First-principles data

| Crystal | Method | Remark | Result |
|---|---|---|---|
| orthorhombic TiGe₂(111)/tetragonal BaTiO₃(210) junction | r²SCAN+rVV10 | - | minimum atom–atom distance between film and substrate 1.85 Å; potential step due to the interface dipole 1.20 eV |
| rhombohedral PtCoO₂(112̄0) contact to tetragonal HgCdTe₂(001) [zincblende (100)] | r²SCAN+rVV10 with HSE06 band edges | this method failed a lab check: a barrier's change between two metals on one substrate | φBn -0.15 eV; φBp 0.58 eV |
| Mo(110) on top of BeAl₂O₄(100) | r²SCAN+rVV10 with HSE06 band edges | - | φBn 4.30 eV |
| Pnma LaFeO3(100) on P-4m2 Ga2AsP(112) [zincblende (110)] | r²SCAN+rVV10 with HSE06 band edges | - | valence band offset ΔEv (positive if lower in Ga₂AsP) -2.65 eV; conduction band offset ΔEc (positive if lower in Ga₂AsP) -0.75 eV |
| interface of PbSnO₃ with PbZrO₃ on Ba₀.₅Pb₀.₅HfO₃(001) | a dielectric-dependent hybrid+SOC | this method failed a lab check: barrier for electrons | conduction band offset ΔEc (positive if lower in PbSnO₃) 0.788 eV |
| Ta₂Si/Si(100) stack, with interfacial N | r2SCAN | - | interfacial energy γ 1.14 J m-2 |
| interface of InₓAl₁₋ₓAs (x = 0.625) with In₀.₆₈₇₅Al₀.₃₁₂₅As₀.₆₂₅P₀.₃₇₅ on InP(110) | HSE06+SOC | - | conduction band offset ΔEc (positive if lower in In₀.₆₂₅Al₀.₃₇₅As) 0.034 eV; valence band offset ΔEv (positive if lower in In₀.₆₈₇₅Al₀.₃₁₂₅As₀.₆₂₅P₀.₃₇₅) 0.154 eV; theoretical energy gap of In₀.₆₂₅Al₀.₃₇₅As 1.162 eV; theoretical energy gap of In₀.₆₈₇₅Al₀.₃₁₂₅As₀.₆₂₅P₀.₃₇₅ 1.349 eV |
| Pt(111) on top of β-gallia-structured Ga₂O₃(100) | r²SCAN+rVV10 | this method failed a lab check: a work of adhesion's change between two substrates | work of separation W_sep 0.83 J m-2; work of adhesion Wad (at most 2γ_metal) 0.83 J m-2; wetting angle 127 deg |
| interface of Sr₀.₅Ca₀.₅Hf₀.₂₅Sn₀.₇₅O₃ with PbHfₓSn₁₋ₓO₃ (x = 0.25) on SrHfO₃(001) | a dielectric-dependent hybrid+SOC | this method failed a lab check: barrier for electrons | conduction band offset ΔEc (positive if lower in Sr₀.₅Ca₀.₅Hf₀.₂₅Sn₀.₇₅O₃) -0.218 eV |
| rhombohedral Bi₄Se₃(0001)/cubic TaC(100) junction | r²SCAN+rVV10 | - | work of separation W_sep 0.75 J m-2; minimum atom–atom distance between film and substrate 2.79 Å; ΔΦ (Bi₄Se₃ relative to TaC) 1.63 eV |
| PdZn on SiGe(001) | r²SCAN with HSE06 band edges | this method failed its lab check | φBn 0.75 eV; φBp 0.28 eV |
| film of tetragonal AlInP₂(100) [zincblende (110)] on tetragonal ZnSnP₂(110) | HSE06 | not checked against measurements | valence band offset ΔEv (positive if lower in ZnSnP₂) -0.28 eV; conduction band offset ΔEc (positive if lower in ZnSnP₂) 0.19 eV |
| TiIr on AlGaN2(0001) | r2SCAN | - | interfacial energy γ 0.53 J m-2 |
| P3112 V6C5(0001) on P-3m1 SnSe2(0001) | r²SCAN+rVV10 | - | minimum atom–atom distance between film and substrate 1.86 Å; potential step due to the interface dipole 0.05 eV |
| Fm-3m Mg2Si(110) on Fm-3m MgO(100) | r²SCAN+rVV10 with HSE06 band edges | - | valence band offset ΔEv (positive if lower in MgO) 3.33 eV; conduction band offset ΔEc (positive if lower in MgO) -2.82 eV |
| amorphous Zn₀.₈Ta₀.₂O₁.₃ in contact with InSb | dielectric-dependent PBE0 | a learned potential made the glass; this method failed its lab check | theoretical insulator band gap 4.266 eV |